Calculated properties

formula; space group; case; theory; result
LaGeSbO6; P312; -; r2SCAN; E_form -2.36 eV/atom
lanthanum nickel germanide LaNiGe2; Cmcm; (111)-oriented surface, no spin; r2SCAN; E_surf 1.16 J/m²
CuAu-ordered InGaP2; P-4m2; Zn_Ga; the study of a defect (r2SCAN, against HSE06's band edges); formation energy of the defect with the Fermi level at mid-gap, under growth conditions that favour it -0.10 eV
lanthanum lead carbide La3PbC; Pm-3m; -; r2SCAN+rVV10; "G 44 GPa; Young's modulus (Y) 108 GPa"
sodium lanthanum palladium oxide NaLaPdO3; C2/m; -; G₀W₀@r2SCAN (with r2SCAN's spin-orbit coupling added); "calculated smallest direct gap from G0W0 with spin-orbit coupling 2.52 eV; calculated direct QP gap minus fundamental QP gap (G_0W_0, SOC included) 0.33 eV"
Y-Ni-Ga compound Y2Ni4Ga3; R-3m; -; r2SCAN; net spin moment 0.00 μB per atom
MnFeSn4; I422; (110) surface; RPBE; RPBE adsorption energy of C 2.71 eV
GeSe3; P21/m; -; r2SCAN+rVV10; E_form -0.05 eV/atom